C3 In1 Nb4 [P6<sub>3</sub>/mmc, hexagonal]; DFT (r2SCAN); particle elongation (Gibbs–Wulff construction) 1; degree of flatness of the equilibrium particle shape 1.02; Wulff-shape surface energy Σγ_hkl A<sub>hkl</sub>/ΣA_hkl 2.12 J/m2; ΔE<sub>f</sub> (5 nm particle) -0.397 eV/atom; sphericity (Wulff construction) 0.93
Al1 Pd5 [Pnma, orthorhombic]; DFT (r2SCAN); particle elongation (Gibbs–Wulff construction) 1.02; degree of flatness of the equilibrium particle shape 1; percentage area of the main crystallographic form in the equilibrium habit 29 %; Wulff-shape surface energy Σγ_hkl A<sub>hkl</sub>/ΣA_hkl 1.63 J/m2; ΔE<sub>f</sub> (5 nm particle) -0.274 eV/atom; sphericity (Wulff construction) 0.95
Ca2RuO4 [Pbca]; DFT (r2SCAN); particle elongation (Gibbs–Wulff construction) 1.02; degree of flatness of the equilibrium particle shape 1.25; percentage area of the main crystallographic form in the equilibrium habit 40 %; Wulff-shape surface energy Σγ_hkl A<sub>hkl</sub>/ΣA_hkl 1.058 J/m2; ΔE<sub>f</sub> (5 nm particle) -2.265 eV/atom
Os1 Sb1 Te1 [P2<sub>1</sub>/c, monoclinic]; r²SCAN+rVV10; particle elongation (Gibbs–Wulff construction) 1.02; degree of flatness of the equilibrium particle shape 1.2; percentage area of the main crystallographic form in the equilibrium habit 27 %; Wulff-shape surface energy Σγ_hkl A<sub>hkl</sub>/ΣA_hkl 1.39 J/m2; ΔE<sub>f</sub> (5 nm particle) 0.112 eV/atom; sphericity (Wulff construction) 0.92
Bi2 Er6 Mn1 [P-62m, hexagonal]; r²SCAN+rVV10; particle elongation (Gibbs–Wulff construction) 1.2; degree of flatness of the equilibrium particle shape 1; percentage area of the main crystallographic form in the equilibrium habit 38 %; Wulff-shape surface energy Σγ_hkl A<sub>hkl</sub>/ΣA_hkl 1.19 J/m2; ΔE<sub>f</sub> (5 nm particle) -0.309 eV/atom; sphericity (Wulff construction) 0.95
Mn3 Pd5 Sn2 [R-3m, rhombohedral]; DFT (r2SCAN); particle elongation (Gibbs–Wulff construction) 1.01; degree of flatness of the equilibrium particle shape 1; Wulff-shape surface energy Σγ_hkl A<sub>hkl</sub>/ΣA_hkl 1.177 J/m2; ΔE<sub>f</sub> (5 nm particle) -0.361 eV/atom
N5 Zr6 [C2/m, monoclinic]; DFT (r2SCAN); particle elongation (Gibbs–Wulff construction) 1; degree of flatness of the equilibrium particle shape 1.006; percentage area of the main crystallographic form in the equilibrium habit 33 %; Wulff-shape surface energy Σγ_hkl A<sub>hkl</sub>/ΣA_hkl 1.65 J/m2; ΔE<sub>f</sub> (5 nm particle) -1.592 eV/atom; sphericity (Wulff construction) 0.82
orthorhombic trinickel bis(arsenate); r²SCAN+U; particle elongation (Gibbs–Wulff construction) 1.016; degree of flatness of the equilibrium particle shape 1.06; percentage area of the main crystallographic form in the equilibrium habit 29 %; Wulff-shape surface energy Σγ_hkl A<sub>hkl</sub>/ΣA_hkl 1.19 J/m2; ΔE<sub>f</sub> (5 nm particle) -1.317 eV/atom; sphericity (Wulff construction) 0.96
Na1 Sc1 Te2 [R-3m, rhombohedral]; r²SCAN+rVV10; particle elongation (Gibbs–Wulff construction) 1; degree of flatness of the equilibrium particle shape 1.04; percentage area of the main crystallographic form in the equilibrium habit 82 %; Wulff-shape surface energy Σγ_hkl A<sub>hkl</sub>/ΣA_hkl 0.432 J/m2; ΔE<sub>f</sub> (5 nm particle) -1.301 eV/atom; sphericity (Wulff construction) 0.84
Cd1 Hg2 Se1 Te2 [Cmc2<sub>1</sub>, orthorhombic]; r²SCAN+rVV10; particle elongation (Gibbs–Wulff construction) 1.49; degree of flatness of the equilibrium particle shape 1.14; percentage area of the main crystallographic form in the equilibrium habit 40 %; Wulff-shape surface energy Σγ_hkl A<sub>hkl</sub>/ΣA_hkl 0.29 J/m2; ΔE<sub>f</sub> (5 nm particle) -0.233 eV/atom; sphericity (Wulff construction) 0.90
Cu2HgGeTe2Se2 [C2]; r²SCAN+rVV10; particle elongation (Gibbs–Wulff construction) 1.01; degree of flatness of the equilibrium particle shape 1.076; percentage area of the main crystallographic form in the equilibrium habit 17 %; Wulff-shape surface energy Σγ_hkl A<sub>hkl</sub>/ΣA_hkl 0.49 J/m2; ΔE<sub>f</sub> (5 nm particle) -0.097 eV/atom; sphericity (Wulff construction) 0.95
Bi1 In4 Te3 [I4/mmm, tetragonal]; r²SCAN+rVV10; particle elongation (Gibbs–Wulff construction) 1; degree of flatness of the equilibrium particle shape 1.039; Wulff-shape surface energy Σγ_hkl A<sub>hkl</sub>/ΣA_hkl 0.45 J/m2; ΔE<sub>f</sub> (5 nm particle) -0.204 eV/atom; sphericity (Wulff construction) 0.92
Cd2 Ge1 P4 Sn1 [I-4, tetragonal]; r²SCAN+rVV10; particle elongation (Gibbs–Wulff construction) 1; degree of flatness of the equilibrium particle shape 1.01; percentage area of the main crystallographic form in the equilibrium habit 26 %; Wulff-shape surface energy Σγ_hkl A<sub>hkl</sub>/ΣA_hkl 0.88 J/m2; ΔE<sub>f</sub> (5 nm particle) 0.005 eV/atom; sphericity (Wulff construction) 0.96
Al1 Ge2 O7 Tb1 [P2<sub>1</sub>/c, monoclinic]; r²SCAN+rVV10; particle elongation (Gibbs–Wulff construction) 1.08; degree of flatness of the equilibrium particle shape 1.25; percentage area of the main crystallographic form in the equilibrium habit 24 %; Wulff-shape surface energy Σγ_hkl A<sub>hkl</sub>/ΣA_hkl 1.34 J/m2; ΔE<sub>f</sub> (5 nm particle) -2.603 eV/atom; sphericity (Wulff construction) 0.91
Bi2 O6 Sr1 [P-31m, trigonal]; DFT (r2SCAN); particle elongation (Gibbs–Wulff construction) 1; degree of flatness of the equilibrium particle shape 1.23; Wulff-shape surface energy Σγ_hkl A<sub>hkl</sub>/ΣA_hkl 0.79 J/m2; ΔE<sub>f</sub> (5 nm particle) -1.390 eV/atom; sphericity (Wulff construction) 0.92
Ba3 O7 Sr4 [Immm, orthorhombic]; r²SCAN+rVV10; particle elongation (Gibbs–Wulff construction) 1.04; degree of flatness of the equilibrium particle shape 1; percentage area of the main crystallographic form in the equilibrium habit 67 %; Wulff-shape surface energy Σγ_hkl A<sub>hkl</sub>/ΣA_hkl 0.61 J/m2; ΔE<sub>f</sub> (5 nm particle) -2.809 eV/atom; sphericity (Wulff construction) 0.81